First-principles data

chalcopyrite copper indium ditelluride, (110)-oriented surface, 8.9 Å film by PBEsol (remark: doubtful: it includes the strain energy of another functional's geometry) → surface energy γ 0.4 J m⁻²
ε-indium(II) selenide, I on the Se site (site 2 of 2), 1 in 16 by PBE+D3(BJ) (remark: doubtful: the moment doesn't fit the electron count, so bands are partly filled on this k-mesh) → net spin magnetisation per cell 0.555 μB, largest on-site spin moment 0.031 μB
rock-salt indium mononitride, (110)-oriented surface, 8.2 Å film by revPBE → theoretical bandgap energy 0.0 eV; vs observed: bulk InN (phase not stated): band gap 0.7 eV (approximate, revised value)
vacancy-ordered double perovskite cesium hexabromoplatinate(IV) by PBEsol → E_f -1.2 eV per atom